We ran r²SCAN on Ta2RuNiSn2 (space group I-42d) and found that its calculated band gap Eg is 0.43 eV.
When the (11-20) surface of Hf3TiP4 (space group P3m1) (7.2 Å film) is calculated with r²SCAN, the calculated band gap Eg is 0.00 eV.
We ran HSE on a 2D sheet of Cl4GeMn (space group C2/m) (1 ML) and found that its calculated band gap Eg is 4.08 eV.
We ran HISS on the (110) surface of HfRuSb (space group F-43m) (8.8 Å film) and found that its calculated band gap Eg is 0.00 eV.
We ran HISS+SOC on the (100) surface plane of MoNb3Ta (space group P-1) (thickness t = 10.3 Å) and found that its calculated band gap Eg is 0.00 eV.
We ran r²SCAN on a (101)-oriented film of AgCu3Pd2 (≈8-Å-thick layer, film plane {310} in the underlying cubic frame, outermost Cu exchanged for Au) and found that its calculated band gap Eg is 0.00 eV.
When Ag2S4SiZn (Pc) is measured, the optical gap is 3.28 eV. When wurtzite-stannite Ag2S4SiZn is calculated with TASK, the calculated band gap Eg is 2.82 eV.
When Nb2S5 (space group C2/c) is calculated with TASK, the calculated band gap Eg is 0.79 eV.
When MgSe6Zn5 (space group P-62m) is calculated with LDA (remark: doubtful: the gap is so narrow that the bands may be crossed or inverted), the calculated band gap Eg is 0.03 eV.
When the (100) surface plane of LaNRu2Si2 (space group I4/mmm) (thickness t = 10.2 Å) is calculated with HSE, the calculated band gap Eg is 0.00 eV.
We ran HSE on the (110) surface plane of Ba2Se3 (space group I41md) (thickness t = 10.7 Å) and found that its calculated band gap Eg is 2.05 eV.
When the (11-20) surface plane of C2InSnY4 (space group P-6m2) (thickness t = 5.4 Å) is calculated with r²SCAN, the calculated band gap Eg is 0.00 eV.